An O atom (bonded to 4 In; 3.19 Å from the defect) at an O vacancy holding one H (charge -1; as H on metal; the missing O was bonded to 1 In and 2 Ga; nearest metals Ga at 1.8 Å, In at 2.0 Å, Ga at 2.7 Å, Ga at 3.0 Å and Ga at 3.5 Å) in amorphous InGaO_x (In/Ga = 3/1) was studied in r2SCAN (remark: not checked against measurements; a learned potential made the glass; it may ionize in a larger cell; metals trap two of the electrons, and in HSE06 such forms are almost never as stable as charge +1; without the cell's charged background, about 0.2 eV higher per unit of positive charge; with the core hole its sign may differ), where its initial-state ΔBE(O 1s) vs. the O mean in the defect-free film equals -0.43 eV and its initial-state O 1s core-level binding energy shift relative to the same atom in the defect-free structure equals -0.15 eV.

The reaction N-Hf(NEtMe)3* + NH3 → N-Hf(NH2)(NEtMe)2* + HNEtMe (co-reactant's ligand exchange; following N-H* + Hf(NEtMe)4 → N-Hf(NEtMe)3* + HNEtMe; the grafted Hf is bonded to one NH and one NH2 of the surface) on β-Si3N4(0001) with 6.0 NH2 and 6.0 NH per nm² (1.50 nm² cell) was studied in r²SCAN+rVV10, where its d(Hf-N) of the new bond, product equals 2.02 Å.

Within r²SCAN+rVV10, pseudomorphic Au on Rh(111) (2 monolayers) (remark: the slab's magnetism may be an artefact) is found to have a workfunction of 5.43 eV, a nearest-neighbor distance from the first layer to substrate Rh of 2.87 Å, a net Bader charge per atom of the first layer of -0.05 e, an abs(m_s) per atom in the topmost layer, Hirshfeld partitioning of 0.00 μB and a d-band center of the top layer relative to the Fermi level of -3.96 eV.

The reaction O-[C4H12NSi]* + Hf(NMe2)4 → O-Hf(NMe2)3* + [C4H12NSi]NMe2 (Hf(NMe2)4 = tetrakis(dimethylamido)hafnium) at a full inhibitor layer of bis(dimethylamino)dimethylsilane (bound by SiMe2(NMe2)2 + H* → SiC4H12N* + C2H7N; 1.7 per nm²), less one molecule per cell, on amorphous HfO2 film surface with an areal OH density of 6.7/nm² (1.19 nm² supercell) was studied in HSE06-D3(BJ)//r²SCAN+rVV10 (remark: not checked against measurements; one patch of a glass that a learned potential made; other bonds change too), where its ΔE_r for forming the adsorbed products from the non-interacting reactants equals -1.49 eV.

The reaction MoO2Cl2 → MoOCl2* + O* at a full inhibitor layer of acetylacetone (enol) (bound by Hacac → C5H7O2* + ½ H2; 2.7 per nm²) on bare Co(0001) (1.47 nm² cell) was studied in r²SCAN+rVV10 (remark: the inhibitors move aside, over an unknown barrier), where its Bader net atomic charge of the reacting Mo at the saddle point equals 1.92 e and its Bader net atomic charge of the reacting O at the saddle point equals -1.06 e.

The reaction Si-O + H2O → Si-OH + H-O of one molecule with one Si-O bond in amorphous SiOCN containing 11 atomic percent hydrogen (modeled as Si40O40N18C10H14) (one typical scissile bond of 1.63 Å, first coordination shell of the attacked Si: 2 O, 1 N, 1 C, of the leaving O: 2 Si subtending 126°) was studied in r²SCAN+rVV10 (remark: barely checked against measurements; the glass is a bond-switching model; probably about 0.2 eV too low, to judge by coupled cluster on molecules; the attacked bond doesn't fully break), where its transition-state energy relative to the gas-phase molecule and pristine glass equals 1.27 eV and its activation energy E_a from the lowest-energy pre-reaction state at the bond equals 2.07 eV.

rs-Al0.83Sc0.17N with 12.5 cation% Lu (relaxed lattice parameters and positions (zero stress), one Al34Sc8Lu6N48 SQS, no configurational averaging) was studied in r2SCAN (remark: not checked against measurements), where its cell parameter a equals 4.243 Å.

Within HISS + transition-state theory with a kT/h prefactor, a Si DB backed by three C atoms near the interface of SiO2 with the polar faces of 4H-SiC, interface model 3 (0.6 Å into the 4H-SiC from interface 1, the Si face, (0001), of 4H-SiC against SiO2, total charge +1, reaction: Si-H → bare Si + H in a nearby bond) (remark: one path at one site in one model; the bonds that change differ from those named; the same calculation in HSE06 missed its lab check) is found to have a log10(k_rev/s⁻¹) with zero-point energy correction at 125 °C of 1.9 and a log10(k_rev/s⁻¹) with zero-point energy correction at 400 °C of 6.6.

Within r2SCAN, hexagonal tungsten monocarbide (space group P-6m2) (WC-type crystal, [10-10] tensile test, cell otherwise free to relax) is found to have a transverse strain perpendicular to the loading direction and to [-12-10] at 1% tensile strain of -0.1 %, a transverse strain perpendicular to the loading direction and to [-12-10] at 2.5% tensile strain of -0.3 %, a transverse strain perpendicular to the loading direction and to [-12-10] at 5% tensile strain of -0.6 %, a transverse strain perpendicular to the loading direction and to [-12-10] at 7.5% tensile strain of -0.9 %, a transverse strain perpendicular to the loading direction and to [-12-10] at 10% tensile strain of -1.2 % and a transverse strain perpendicular to the loading direction and to [-12-10] at 12.5% tensile strain of -1.5 %.

Within rev-vdW-DF2//r²SCAN+rVV10, the etch step *RhBr2 + *Br → RhBr3(g) (the Rh is an adatom, and takes Br from the terrace) on Rh(111) with 1.0 Br per nm² on its terrace (0.99 nm² cell) (remark: not checked against measurements; a higher saddle may lie on the way; its electronic state is in doubt; r2SCAN+rVV10's magnetism here may be an artefact; the product is barely a minimum) is found to have a backward barrier from the adsorbed product state of 0.02 eV.

Sn-doped rutile TiO2 (3 Sn replacing Ti in 8 formula units) (one quasi-random cell, stress-free, space group Imm2) was studied in r²SCAN+rVV10 (remark: not checked against measurements; functionals give different space groups), where its O contribution to the valence band maximum equals 0.99, its Ti weight at the conduction band minimum (CBM) equals 0.86, its O weight at the conduction band minimum (CBM) equals 0.08 and its Sn weight at the conduction band minimum (CBM) equals 0.07.

An In atom (bonded to 5 O and 1 H; to 6 O without the defect; 2.06 Å from the defect) at an O vacancy holding one H (charge +1; as H on metal; the missing O was bonded to 3 In; nearest metals In at 1.8 Å, In at 2.2 Å, In at 2.3 Å, In at 3.2 Å and In at 3.6 Å) in amorphous In-Ga-Zn oxide (In:Ga:Zn = 10:1:1) was studied in HSE06 on r²SCAN geometries (remark: such values missed their lab check, which had only other elements; a learned potential made the glass), where its nuclear quadrupole interaction constant C_Q(¹¹⁵In) equals -159 MHz.

Within transition-state theory on ωB97M-V//r²SCAN+rVV10, the reaction RuO4 → RuO4 (which only trades O with the surface, and is left with no bond to it) on W native oxide, modeled as a-WO3 with 4.1 OH/nm² (surface cell area 1.46 nm², p = 10 Pa) (remark: r2SCAN+rVV10 missed its lab check on sticking probabilities; a product has no bond to the surface, and might desorb; its electronic state is in doubt; one patch of a glass that a learned potential made; the product can fall back, so it assumes a further step that takes 1 s; the saddle covers only part of the step; the saddle may be that of another motion) is found to have a log10 of the net rate per site in s⁻¹ at 150 °C, ignoring competing reactions of -10.6, a log10 of the net rate per site in s⁻¹ at 250 °C, ignoring competing reactions of -8.6, a log10 of the net rate per site in s⁻¹ at 350 °C, ignoring competing reactions of -7.8 and a log10 of the net rate per site in s⁻¹ at 450 °C, ignoring competing reactions of -8.2.

An O atom (bonded to 1 In, 1 Ga and 1 Zn at 1.89 to 2.20 Å) in amorphous In-Ga-Zn oxide (In:Ga:Zn = 2:2:1) (defect-free, quenched sample 2) was studied in HSE06 on r²SCAN geometries (remark: such values missed their lab check; a learned potential made the glass), where its ¹⁷O C_Q equals 3.99 MHz.

Within transition-state theory on ωB97M-V//r²SCAN+rVV10, the reaction N-H* + Si2H6 → N-SiH2(SiH3)* + H2 on amorphous Si2N2O surface terminated with 1.7 NH2, 3.4 OH and 3.4 NH groups per nm² (surface cell area 1.18 nm², p = 10 Pa) (remark: r2SCAN+rVV10 missed its lab check on sticking probabilities; its edge-sharing tetrahedra may be unusually reactive; one patch of a glass that a learned potential made; the slab has a lower form; with estimated vibrations) is found to have a log10(k/s⁻¹) from the adsorbed state at 250 °C of -4.7.

The reaction BuSH → SBu* + H* (by S-H scission; BuSH = butanethiol) on bare TiC(100) slab (1.21 nm² supercell) was studied in rev-vdW-DF2//r²SCAN+rVV10 (remark: r2SCAN+rVV10 missed its lab check on barriers), where its ΔE‡ (from the adsorbed state) equals 0.33 eV and its E_TS − E(separated reactants) equals -0.62 eV.